Q: What does HSE06 give for Sc2CS [P63/mmc]?
A: The calculated E_gap is 0.39 eV.